perovskite CaTiO3 supercell of 8 formula units with 2 Ti replaced by Nb and 1 Ca removed, zero-stress geometry in P1, lowest-energy atomic arrangement found, axes chosen so that apc ≤ bpc ≤ cpc
functional: LDA
remark: not checked against measurements; includes local shifts around the defects
mean Ti polar displacement along the a axis: 0.012 Å
polar displacement parallel to b averaged over titanium sites: 0.042 Å
mean polar displacement Δ_Ti along c: 0.075 Å

otherwise unpassivated Ge(001)-(2×1), reaction BCl2* → BCl* + Cl* (decomposition of an adsorbed fragment; the group's Cl moves to a surface Ge atom that is two bonds from its site, and its B atom bonds to a surface Ge atom that is two bonds from its site) at the two atoms of one dimer (Ge-BCl2 and Ge-Cl), surface supercell of 2.56 nm²
functional: r2SCAN+rVV10
E_ZPE(TS) − E_ZPE(initial state): -0.03 eV
ΔZPE of reaction: -0.03 eV

the aqueous cleavage of the Al-Sb bond of Al(OH)2(H2O)-SbH2 (a cluster model of AlSb) by HCl, 3 further explicit waters, etchant at 1 mol/L, its parts already together, an alternative to the lowest path found, direct path with no adduct
functional: PBE0-D3(BJ)/SMD//B3LYP-D4
remark: this method missed its lab check; the metal has fewer neighbors than in many solids, so may react far more easily than its film; the metal may hold too few waters; ωB97M-V's barriers on metals are below measured ones
activation free energy at 25 °C (largest rise from the reactants or any earlier minimum): 50.6 kJ mol⁻¹

O interstitial in amorphous In-Ga-Zn-O (In:Ga:Zn = 3:1:2), where, in charge state 0, a peroxide bond joins an O lying 2.12 and 2.20 Å from two In atoms to an O lying 2.03 Å from Zn and 2.19 and 2.27 Å from two In atoms
functional: HSE06
remark: a learned potential made the glass; not checked against measurements, and a related check on crystals missed; one site in one model
(0/2-) defect level above the top of the valence band: 1.49 eV

interstitial N at the coincidence interface of Si-terminated CoSi2(111) with β-Si3N4(0001), one solute per 0.49 nm² of interface, lattice-matched at 4:1 surface cells with a 0° twist, mismatch strain of -1.2% and -1.2% taken up by Si3N4
functional: PBEsol
remark: the same calculation in r2SCAN missed its lab check; an idealized interface, with no sites tried inside the Si3N4; the fracture surfaces are metastable
ΔW_sep per solute atom (Rice-Wang), solute on the CoSi2 fracture surface, negative for embrittlement: 0.63 eV

a-InGaZnO4 model prepared by cooling at 3 K/ps, O atom (neighbours Ga at 1.86 Å (which has 4 O), Zn at 2.00 Å (5 O), Zn at 2.09 Å (4 O), In at 2.11 Å (5 O); 3.54 Å from the defect) at interstitial H (charge -1; as H on metal; nearest metals Zn at 1.8 Å, In at 1.9 Å, Zn at 2.5 Å, In at 3.4 Å and Zn at 3.5 Å)
functional: r2SCAN
remark: such values missed their lab check; a learned potential made the glass; usually not the lowest form at this charge; includes a lasting rearrangement of the glass
oxygen-17 quadrupolar coupling C_Q: -2.30 MHz
EFG asymmetry parameter η: 0.65

Ru(0001) with one hcp-bound O atom per four top-layer Ru atoms (2×2 periodicity), C atom (in C7H9Ru; bonded to 3 H and C) of the adsorbed product of the step Ru(EtCp)2 → Ru(EtCp)* + EtCp*, adsorption density 0.99 nm⁻²
functional: RPBE ΔSCF on r2SCAN+rVV10 geometries
remark: not checked against measurements; the product may have lower forms
core-level C 1s binding-energy shift (relative to C bonded to 3 H and C in gaseous Ru(EtCp)2, after adding the adsorbate-free surface's work function): -0.26 eV

SiF2CH3 on the Si-terminated (10-12) surface of TaSi2
functional: rev-vdW-DF2
remark: this method missed its lab check
formation energy relative to CH4(g), SiH4(g), HF(g) and H2(g): -2.93 eV